crystal	space group	case	theory	remark	result
rhombohedral ordered GaAs0.2Sb0.8	R3m	+2% biaxial strain in the (10-10) plane	PET-MAD-S 1.6 (machine-learned potential)	-	energy difference ΔE with respect to the unstrained lattice 7.348 meV atom⁻¹; mean in-plane stress σ_∥ (positive = tensile) 2.058 GPa
tetragonal intermetallic AgCu	P4/mmm	+3% uniaxial strain along [001]	MS2	doubtful: the k-mesh, or the interpolation on it, may be too coarse	energy difference ΔE with respect to the unstrained lattice 3.800 meV atom⁻¹; uniaxial stress σ (positive in tension) 1.615 GPa
Al5N2PAs2	R3m	-2.4% uniaxial strain along [0001]	GGA-PBE	-	energy difference ΔE with respect to the unstrained lattice 5.526 meV atom⁻¹; uniaxial stress σ (positive in tension) -4.259 GPa
trigonal MoW3S3Se5	P3m1	-3% uniaxial strain along [11-20]	GFN1-xTB (tight binding)	-	energy difference ΔE with respect to the unstrained lattice 9.719 meV atom⁻¹; uniaxial stress σ (positive in tension) -5.921 GPa
cubic PtNiSi (platinum nickel silicide)	F-43m	+3% biaxial strain in the (110) plane, other dimensions held	GGA-PBEsol	doubtful	energy difference ΔE with respect to the unstrained lattice 30.31 meV atom⁻¹
rhombohedral elemental antimony	-	+1% biaxial strain in the (0001) plane	r²SCAN	-	energy difference ΔE with respect to the unstrained lattice 1.847 meV atom⁻¹; mean in-plane stress σ_∥ (positive = tensile) 0.939 GPa
monoclinic ordered Mg0.125Zn0.875O	C2/m	-1% biaxial strain in the (001) plane	rigid-ion Morse (force field)	-	energy difference ΔE with respect to the unstrained lattice 2.165 meV atom⁻¹; mean in-plane stress σ_∥ (positive = tensile) -3.900 GPa
rhombohedral ordered Sc0.5In0.5N	R-3m	-2.4% biaxial strain in the (0001) plane	GGA-PBEsol	-	energy difference ΔE with respect to the unstrained lattice 19.89 meV atom⁻¹; mean in-plane stress σ_∥ (positive = tensile) -11.62 GPa
2H-tungsten(IV) selenide	-	+1.2% biaxial strain in the (0001) plane	PBE+D3(BJ)	-	energy difference ΔE with respect to the unstrained lattice 3.946 meV atom⁻¹; mean in-plane stress σ_∥ (positive = tensile) 2.672 GPa
O2-lithium cobalt dioxide	-	-0.75% biaxial strain in the (0001) plane	MACE-MPA-0 (machine-learned potential)	-	energy difference ΔE with respect to the unstrained lattice 1.233 meV atom⁻¹; mean in-plane stress σ_∥ (positive = tensile) -3.114 GPa
rhombohedral CdInAlO4 (cadmium indium aluminum oxide)	R3m	+1.5% biaxial strain in the (0001) plane	GGA-PBEsol	-	energy difference ΔE with respect to the unstrained lattice 3.438 meV atom⁻¹; mean in-plane stress σ_∥ (positive = tensile) 3.126 GPa
monoclinic intermetallic AuIn4	C2/m	+1% biaxial strain in the (100) plane	PET-OMAD-S (machine-learned potential)	-	energy difference ΔE with respect to the unstrained lattice 0.639 meV atom⁻¹; mean in-plane stress σ_∥ (positive = tensile) 0.405 GPa
rhombohedral AlGa7P2As6	R3	-1.2% biaxial strain in the (0001) plane	GFN1-xTB (tight binding)	-	energy difference ΔE with respect to the unstrained lattice 2.460 meV atom⁻¹; mean in-plane stress σ_∥ (positive = tensile) -1.563 GPa
orthorhombic ordered Si0.5Ge0.5	Pmma	+1.8% shear strain between [010] and [100]	GGA-PBE	-	energy difference ΔE with respect to the unstrained lattice 0.926 meV atom⁻¹; stress in shear 0.750 GPa
tetragonal InBP2	P-4m2	+2% biaxial strain in the (001) plane	GGA-PBE	-	energy difference ΔE with respect to the unstrained lattice 6.615 meV atom⁻¹; mean in-plane stress σ_∥ (positive = tensile) 3.014 GPa
trigonal intermetallic CaMg2Bi2	P-3m1	+1% uniaxial strain along [1-100]	PBEsol+D3	-	energy difference ΔE with respect to the unstrained lattice 0.563 meV atom⁻¹; uniaxial stress σ (positive in tension) 0.617 GPa
tetragonal intermetallic CoAgZn2	P4/mmm	+0.5% biaxial strain in the (001) plane	PET-MAD-S 1.6 (machine-learned potential)	-	energy difference ΔE with respect to the unstrained lattice 0.112 meV atom⁻¹; mean in-plane stress σ_∥ (positive = tensile) 0.262 GPa
monoclinic intermetallic PdNi2	C2/c	-0.8% biaxial strain in the (010) plane	EAM (force field)	-	energy difference ΔE with respect to the unstrained lattice 1.276 meV atom⁻¹; mean in-plane stress σ_∥ (positive = tensile) -2.087 GPa
wurtzite ZnS	P63mc	-3% uniaxial strain along [1-100]	Stillinger-Weber (force field)	-	energy difference ΔE with respect to the unstrained lattice 4.138 meV atom⁻¹; uniaxial stress σ (positive in tension) -2.294 GPa
rhombohedral nickelous oxide (NiO)	R-3m	+3% uniaxial strain along [11-20], other dimensions held	rigid-ion Morse (force field)	-	energy difference ΔE with respect to the unstrained lattice 8.317 meV atom⁻¹; uniaxial stress σ (positive in tension) 9.327 GPa
monoclinic ordered Ga1.5Al0.5O3	Cm	-0.75% biaxial strain in the (010) plane	GGA-PBEsol	-	energy difference ΔE with respect to the unstrained lattice 1.477 meV atom⁻¹; mean in-plane stress σ_∥ (positive = tensile) -2.738 GPa
monoclinic ordered In0.25Ga0.75As	Cm	+1.6% biaxial strain in the (100) plane, other dimensions held	rSCAN	-	energy difference ΔE with respect to the unstrained lattice 6.167 meV atom⁻¹; mean in-plane stress σ_∥ (positive = tensile) 2.503 GPa
CoPdF4	Cmmm	+1% biaxial strain in the (001) plane	CHGNet 0.3.0 (machine-learned potential)	-	energy difference ΔE with respect to the unstrained lattice 0.554 meV atom⁻¹; mean in-plane stress σ_∥ (positive = tensile) 0.720 GPa
rhombohedral SnZn2GeO6	R3	+1% biaxial strain in the (0001) plane	GGA-PBE	-	energy difference ΔE with respect to the unstrained lattice 2.479 meV atom⁻¹; mean in-plane stress σ_∥ (positive = tensile) 3.635 GPa
orthorhombic GeSi2O6	C222	+1% biaxial strain in the (010) plane	SevenNet-l3i5 (machine-learned potential)	-	energy difference ΔE with respect to the unstrained lattice 1.629 meV atom⁻¹; mean in-plane stress σ_∥ (positive = tensile) 1.758 GPa
orthorhombic ordered Sn0.5Ge0.5	Pmna	+0.5% biaxial strain in the (001) plane	PET-OMAD-S (machine-learned potential)	-	energy difference ΔE with respect to the unstrained lattice 0.289 meV atom⁻¹; mean in-plane stress σ_∥ (positive = tensile) 0.326 GPa
rhombohedral GeSi6	R3m	+1% biaxial strain in the (0001) plane	Tersoff (force field)	-	energy difference ΔE with respect to the unstrained lattice 2.613 meV atom⁻¹; mean in-plane stress σ_∥ (positive = tensile) 2.038 GPa
tetragonal intermetallic PtCu3Al4	P4/mmm	-1.5% biaxial strain in the (001) plane	GGA-PBEsol	doubtful	energy difference ΔE with respect to the unstrained lattice 1.050 meV atom⁻¹
rhombohedral BiSbTe3	R3m	+2.25% uniaxial strain along [1-100], other dimensions held	PET-OMat-S+D3(BJ) (machine-learned potential)	-	energy difference ΔE with respect to the unstrained lattice 3.270 meV atom⁻¹; uniaxial stress σ (positive in tension) 1.376 GPa
trigonal ordered Mg0.25Zn0.75O	P3m1	-1% uniaxial strain along [0001]	PET-MAD-S 1.6 (machine-learned potential)	-	energy difference ΔE with respect to the unstrained lattice 0.455 meV atom⁻¹; uniaxial stress σ (positive in tension) -1.239 GPa
In4P2AsSb	P-4m2	+0.75% biaxial strain in the (001) plane	PBE+D3(BJ)	-	energy difference ΔE with respect to the unstrained lattice 0.723 meV atom⁻¹; mean in-plane stress σ_∥ (positive = tensile) 0.530 GPa
tetragonal NaMgAs (sodium magnesium arsenide)	P4/nmm	-1.5% uniaxial strain along [100], other dimensions held	GGA-PBEsol	-	energy difference ΔE with respect to the unstrained lattice 1.558 meV atom⁻¹; uniaxial stress σ (positive in tension) -1.246 GPa